We ran rev-vdW-DF2 on an ordered monolayer of the thiol C2H6S (R-SH → RS* + ½ H2, R = ethyl) on bare Cu(111) (3.64 molecules per nm², 1 per cell) (remark: not checked against measurements; without the metal adatoms that real thiolates bind) and found that its reaction energy per molecule relative to the uncoated surface and gas-phase molecules (negative = favorable) is -1.18 eV and its monolayer formation energy per unit area from the uncoated surface and the gas (negative if favourable) is -4.3 eV/nm².
We ran BEEF-vdW on rev-vdW-DF2 geometries on an ordered monolayer of the carboxylic acid C13H10O2 (R-COOH → RCOO* + H*, R = biphenyl-4-yl, H* on a surface anion) on adsorbate-free monoclinic HfO2(-111) surface (2.29 × 10¹⁴ molecules/cm², 1 per cell) (remark: not checked against measurements) and found that its reaction energy per molecule relative to the uncoated surface and gas-phase molecules (negative = favorable) is -2.60 eV.
We ran rev-vdW-DF2 on an ordered monolayer of the carboxylic acid C13H26O2 (R-COOH → RCOO* + ½ H2, R = dodecyl) on clean ruthenium (0001) surface (5.29 × 10¹⁴ molecules/cm², 1 per cell) (remark: not checked against measurements) and found that its reaction energy per molecule relative to the uncoated surface and gas-phase molecules (negative = favorable) is -2.20 eV, its monolayer formation energy per unit area from the uncoated surface and the gas (negative if favourable) is -11.6 eV/nm² and its bare-surface work function Φ0 is 5.35 eV.
When an ordered monolayer of the phosphonic acid C11H23O3P (R-PO(OH)2 → RPO3H* + H*, R = undec-10-enyl, H* on a surface anion) on bare α-Al2O3(0001) (2.56 molecules per nm², 1 per cell) is calculated with rev-vdW-DF2 (remark: not checked against measurements; protons moved, so the layer isn't quite the equation's product; includes a rearrangement of the surface), the reaction energy per molecule relative to the uncoated surface and gas-phase molecules (negative = favorable) is -5.01 eV and the monolayer formation energy per unit area from the uncoated surface and the gas (negative if favourable) is -12.8 eV/nm².
We ran r2SCAN+rVV10 on rev-vdW-DF2 geometries on an ordered monolayer of the sulfonic acid C18H38O3S (R-SO3H → RSO3* + ½ H2, R = octadecyl) on clean molybdenum (110) surface (4.09 × 10¹⁴ molecules/cm², 2 per cell) (remark: not checked against measurements) and found that its reaction energy per molecule relative to the uncoated surface and gas-phase molecules (negative = favorable) is -4.15 eV and its bare-surface work function Φ0 is 4.77 eV.
When an ordered monolayer of the phosphonic acid C6H7O3P (R-PO(OH)2 → RPO3* + H2, R = phenyl) on clean tungsten (110) surface (4.72 × 10¹⁴ molecules/cm², 2 per cell) is calculated with rev-vdW-DF2 (remark: not checked against measurements), the reaction energy per molecule relative to the uncoated surface and gas-phase molecules (negative = favorable) is -3.75 eV, the monolayer formation energy per unit area from the uncoated surface and the gas (negative if favourable) is -17.7 eV/nm² and the bare-surface work function Φ0 is 5.07 eV.
When an ordered monolayer of the phosphonic acid C6H7O3P (R-PO(OH)2 → RPO3H* + ½ H2, R = phenyl) on clean gold (111) surface (3.43 × 10¹⁴ molecules/cm², 1 per cell) is calculated with rev-vdW-DF2 (remark: not checked against measurements; without the herringbone reconstruction), the reaction energy per molecule relative to the uncoated surface and gas-phase molecules (negative = favorable) is -0.65 eV, the monolayer formation energy per unit area from the uncoated surface and the gas (negative if favourable) is -2.2 eV/nm² and the bare-surface work function Φ0 is 5.46 eV.
We ran r2SCAN+rVV10 on rev-vdW-DF2 geometries on an ordered monolayer of the carboxylic acid C13H26O2 (R-COOH → RCOO* + H*, R = dodecyl, H* on a surface anion) on bare monoclinic WO3(001) (3.69 molecules per nm², 2 per cell) (remark: not checked against measurements; protons moved, so the layer isn't quite the equation's product) and found that its reaction energy per molecule relative to the uncoated surface and gas-phase molecules (negative = favorable) is -2.32 eV.